{"formula": "strontium aluminum tantalum oxide (SrAlTaO₅)", "sg": "C2/c", "xc": "r2SCAN", "number of electrons in occupied 3p states per Al atom": 0.7, "DOS-weighted average of E − E_VBM over occupied Al 3p states [eV]": -3.00, "number of electrons in occupied 5d states per Ta atom": 2.3, "DOS-weighted average of E − E_VBM over occupied Ta 5d states [eV]": -3.51, "number of electrons in occupied 2p states per O atom": 5.1, "DOS-weighted average of E − E_VBM over occupied O 2p states [eV]": -2.00}
{"formula": "Ag1 Cs1 O6 P2", "sg": "P2₁/c", "xc": "r2SCAN", "number of electrons in occupied 5p states per Cs atom": 6.0, "DOS-weighted average of E − E_VBM over occupied Cs 5p states [eV]": -6.80, "number of electrons in occupied 4d states per Ag atom": 9.9, "DOS-weighted average of E − E_VBM over occupied Ag 4d states [eV]": -1.07, "number of electrons in occupied 3p states per P atom": 1.1, "DOS-weighted average of E − E_VBM over occupied P 3p states [eV]": -6.57}
{"formula": "lanthanum palladium tin antimonide (LaPd₂SnSb)", "sg": "P4/nmm", "xc": "r2SCAN", "number of electrons in occupied 5d states per La atom": 2.1, "occupied La 5d band centre relative to E_F [eV]": -2.30, "number of electrons in occupied 4f states per La atom": 0.2, "occupied La 4f band centre relative to E_F [eV]": -1.70, "number of electrons in occupied 4d states per Pd atom": 9.3, "occupied Pd 4d band centre relative to E_F [eV]": -3.43}
{"formula": "platinum gallium fluoride (PtGaF₆)", "sg": "P-1", "xc": "r2SCAN", "number of electrons in occupied 5d states per Pt atom": 7.8, "DOS-weighted average of E − E_VBM over occupied Pt 5d states [eV]": -2.58, "number of electrons in occupied 4s states per Ga atom": 0.4, "DOS-weighted average of E − E_VBM over occupied Ga 4s states [eV]": -7.75, "number of electrons in occupied 4p states per Ga atom": 0.5, "DOS-weighted average of E − E_VBM over occupied Ga 4p states [eV]": -5.74}
{"formula": "Eu4 O1 Sb2", "sg": "I4/mmm", "xc": "r²SCAN+rVV10", "number of electrons in occupied 5p states per Sb atom": 3.8, "occupied Sb 5p band centre relative to E_F [eV]": -2.47, "number of electrons in occupied 2p states per O atom": 4.8, "occupied O 2p band centre relative to E_F [eV]": -4.91}
{"formula": "intermetallic La₄RhAgAu₂", "sg": "R-3m", "xc": "r2SCAN", "number of electrons in occupied 5d states per La atom": 2.2, "occupied La 5d band centre relative to E_F [eV]": -2.18, "number of electrons in occupied 4f states per La atom": 0.2, "occupied La 4f band centre relative to E_F [eV]": -1.95, "number of electrons in occupied 4d states per Rh atom": 8.4, "occupied Rh 4d band centre relative to E_F [eV]": -2.30}
{"formula": "Ag4AuIn", "sg": "Cmmm", "xc": "r2SCAN", "number of electrons in occupied 5p states per In atom": 2.5, "occupied In 5p band centre relative to E_F [eV]": -3.73}
{"formula": "Fr6Te2Se", "sg": "Immm", "xc": "r²SCAN+rVV10", "number of electrons in occupied 5s states per Te atom": 1.9, "DOS-weighted average of E − E_VBM over occupied Te 5s states [eV]": -9.01, "number of electrons in occupied 5p states per Te atom": 5.3, "DOS-weighted average of E − E_VBM over occupied Te 5p states [eV]": -0.36, "number of electrons in occupied 4p states per Se atom": 5.4, "DOS-weighted average of E − E_VBM over occupied Se 4p states [eV]": -0.33}
{"formula": "intermetallic CoRh₆Ga", "sg": "C2/m", "xc": "r2SCAN", "number of electrons in occupied 3d states per Co atom": 7.6, "occupied Co 3d band centre relative to E_F [eV]": -2.77, "number of electrons in occupied 4d states per Rh atom": 8.2, "occupied Rh 4d band centre relative to E_F [eV]": -2.99, "number of electrons in occupied 4s states per Ga atom": 1.2, "occupied Ga 4s band centre relative to E_F [eV]": -7.51}
{"formula": "Ba2BiAt", "sg": "R-3m", "xc": "r²SCAN+rVV10", "number of electrons in occupied 6p states per At atom": 5.7, "DOS-weighted average of E − E_VBM over occupied At 6p states [eV]": -3.49}
{"formula": "intermetallic Mg₅ZrZn₆", "sg": "Cmmm", "xc": "r2SCAN", "number of electrons in occupied 4d states per Zr atom": 4.1, "occupied Zr 4d band centre relative to E_F [eV]": -1.81, "number of electrons in occupied 3d states per Zn atom": 10, "occupied Zn 3d band centre relative to E_F [eV]": -7.57}
{"formula": "hafnium nickel rhodium arsenide (Hf₃Ni₂Rh₂As₄)", "sg": "Pm", "xc": "r2SCAN", "number of electrons in occupied 4s states per As atom": 1.5, "occupied As 4s band centre relative to E_F [eV]": -12.10, "number of electrons in occupied 4p states per As atom": 3.7, "occupied As 4p band centre relative to E_F [eV]": -4.32}
{"formula": "gold gallium selenide (AuGa₂Se₄)", "sg": "P-42m", "xc": "r²SCAN+rVV10", "number of electrons in occupied 5d states per Au atom": 9.6, "occupied Au 5d band centre relative to E_F [eV]": -3.56, "number of electrons in occupied 4s states per Ga atom": 1.0, "occupied Ga 4s band centre relative to E_F [eV]": -7.46, "number of electrons in occupied 4p states per Ga atom": 1.7, "number of electrons in occupied 4p states per Se atom": 4.4}
{"formula": "potassium europium niobium oxide (K₂EuNb₅O₁₅)", "sg": "Pbam", "xc": "r2SCAN", "number of electrons in occupied 4d states per Nb atom": 2.5, "DOS-weighted average of E − E_VBM over occupied Nb 4d states [eV]": -3.97, "number of electrons in occupied 2p states per O atom": 4.9, "DOS-weighted average of E − E_VBM over occupied O 2p states [eV]": -2.47}
{"formula": "Co1 O12 S3 Ti1", "sg": "Cc", "xc": "r²SCAN+U", "number of electrons in occupied 2p states per O atom": 4.9, "DOS-weighted average of E − E_VBM over occupied O 2p states [eV]": -3.75}
{"formula": "intermetallic Ba₂Au₂Sn₃", "sg": "Cmcm", "xc": "r2SCAN", "number of electrons in occupied 5p states per Sn atom": 3.3, "occupied Sn 5p band centre relative to E_F [eV]": -2.16}
{"formula": "CrCoP2", "sg": "Pmn21", "xc": "r2SCAN", "number of electrons in occupied 3d states per Cr atom": 5.2, "occupied Cr 3d band centre relative to E_F [eV]": -2.78, "number of electrons in occupied 3d states per Co atom": 7.9, "occupied Co 3d band centre relative to E_F [eV]": -2.39, "number of electrons in occupied 3p states per P atom": 3.6, "occupied P 3p band centre relative to E_F [eV]": -4.83}
{"formula": "C₆H₆Br₂O₃", "sg": "C2/c", "xc": "r²SCAN+rVV10", "number of electrons in occupied 4p states per Br atom": 5.0, "DOS-weighted average of E − E_VBM over occupied Br 4p states [eV]": -2.88}
{"formula": "C₉H₇BrO₂", "sg": "P1", "xc": "r²SCAN+rVV10", "number of electrons in occupied 4p states per Br atom": 5.0, "DOS-weighted average of E − E_VBM over occupied Br 4p states [eV]": -2.26}
{"formula": "zirconium titanium silicide (Zr₂Ti₃Si₄)", "sg": "P2₁/c", "xc": "r2SCAN", "number of electrons in occupied 4d states per Zr atom": 3.2, "occupied Zr 4d band centre relative to E_F [eV]": -2.10, "number of electrons in occupied 3d states per Ti atom": 3.0, "occupied Ti 3d band centre relative to E_F [eV]": -1.56, "number of electrons in occupied 3p states per Si atom": 3.0, "occupied Si 3p band centre relative to E_F [eV]": -3.04}
{"formula": "intermetallic SrPdGa₁₁", "sg": "C2/m", "xc": "r2SCAN", "number of electrons in occupied 4d states per Pd atom": 9.2, "occupied Pd 4d band centre relative to E_F [eV]": -3.95, "number of electrons in occupied 4s states per Ga atom": 1.2, "occupied Ga 4s band centre relative to E_F [eV]": -5.73, "number of electrons in occupied 4p states per Ga atom": 2.0, "occupied Ga 4p band centre relative to E_F [eV]": -4.06}
{"formula": "wurtz-stannite Ag₂CdSiS₄", "xc": "r2SCAN", "number of electrons in occupied 4d states per Ag atom": 9.9, "DOS-weighted average of E − E_VBM over occupied Ag 4d states [eV]": -3.07, "number of electrons in occupied 4d states per Cd atom": 10, "DOS-weighted average of E − E_VBM over occupied Cd 4d states [eV]": -8.48, "number of electrons in occupied 3p states per Si atom": 2.2, "number of electrons in occupied 3p states per S atom": 4.9}
{"formula": "La2Ag3Zn4Al", "sg": "P-4m2", "xc": "r2SCAN", "number of electrons in occupied 3d states per Zn atom": 10, "occupied Zn 3d band centre relative to E_F [eV]": -7.41, "number of electrons in occupied 3p states per Al atom": 2.9, "occupied Al 3p band centre relative to E_F [eV]": -2.42}
{"formula": "Cs1 Cu1 La2 S1 Se3", "sg": "Cmcm", "xc": "r²SCAN+rVV10", "number of electrons in occupied 5p states per Cs atom": 6.0, "DOS-weighted average of E − E_VBM over occupied Cs 5p states [eV]": -8.05, "number of electrons in occupied 5d states per La atom": 1.8, "number of electrons in occupied 4f states per La atom": 0.2, "DOS-weighted average of E − E_VBM over occupied La 4f states [eV]": -1.47, "number of electrons in occupied 3d states per Cu atom": 9.8}
{"formula": "gallium rhodium selenide (GaRh₂Se₄)", "sg": "Fd-3m", "xc": "r2SCAN", "number of electrons in occupied 4s states per Ga atom": 1.3, "occupied Ga 4s band centre relative to E_F [eV]": -6.29, "number of electrons in occupied 4p states per Ga atom": 1.6, "number of electrons in occupied 4d states per Rh atom": 8.0, "occupied Rh 4d band centre relative to E_F [eV]": -2.97, "number of electrons in occupied 4p states per Se atom": 4.3}
{"formula": "C₃₃H₂₀", "sg": "I-4", "xc": "r²SCAN+rVV10", "number of electrons in occupied 2p states per C atom": 3.1, "DOS-weighted average of E − E_VBM over occupied C 2p states [eV]": -4.73, "number of electrons in occupied 1s states per H atom": 0.7, "DOS-weighted average of E − E_VBM over occupied H 1s states [eV]": -6.02}
{"formula": "zirconium iridium germanide (Zr₆IrGe₂)", "sg": "P-62m", "xc": "r2SCAN", "number of electrons in occupied 4d states per Zr atom": 3.1, "occupied Zr 4d band centre relative to E_F [eV]": -1.70, "number of electrons in occupied 5d states per Ir atom": 7.8, "occupied Ir 5d band centre relative to E_F [eV]": -3.44, "number of electrons in occupied 4s states per Ge atom": 1.4, "occupied Ge 4s band centre relative to E_F [eV]": -8.69}
{"formula": "silver copper aluminum oxide (Ag₂CuAlO₄)", "sg": "P2/m", "xc": "r²SCAN+U", "number of electrons in occupied 2p states per O atom": 5.1, "DOS-weighted average of E − E_VBM over occupied O 2p states [eV]": -3.77}
{"formula": "CaCoB4", "sg": "Pbam", "xc": "r2SCAN", "number of electrons in occupied 3d states per Co atom": 7.7, "occupied Co 3d band centre relative to E_F [eV]": -2.31, "number of electrons in occupied 2p states per B atom": 2.6, "occupied B 2p band centre relative to E_F [eV]": -4.16}
{"formula": "cerium gadolinium gallium iodide (CeGdGa₂I₂)", "sg": "P3m1", "xc": "r²SCAN+rVV10", "number of electrons in occupied 5d states per Ce atom": 2.0, "number of electrons in occupied 4f states per Ce atom": 1.2, "occupied Ce 4f band centre relative to E_F [eV]": -0.34, "number of electrons in occupied 5d states per Gd atom": 2.0, "number of electrons in occupied 4f states per Gd atom": 7.0, "occupied Gd 4f band centre relative to E_F [eV]": -5.80}
{"formula": "nickel gold sulfide (NiAuS₂)", "sg": "P6₃/mmc", "xc": "r2SCAN", "number of electrons in occupied 3d states per Ni atom": 8.5, "occupied Ni 3d band centre relative to E_F [eV]": -2.82, "number of electrons in occupied 5d states per Au atom": 9.5, "occupied Au 5d band centre relative to E_F [eV]": -3.57, "number of electrons in occupied 3p states per S atom": 4.6, "occupied S 3p band centre relative to E_F [eV]": -4.11}
{"formula": "PdGeTe", "sg": "Pca21", "xc": "r2SCAN", "number of electrons in occupied 4d states per Pd atom": 9.1, "occupied Pd 4d band centre relative to E_F [eV]": -3.60, "number of electrons in occupied 4s states per Ge atom": 1.6, "occupied Ge 4s band centre relative to E_F [eV]": -8.03, "number of electrons in occupied 4p states per Ge atom": 2.5, "occupied Ge 4p band centre relative to E_F [eV]": -2.99}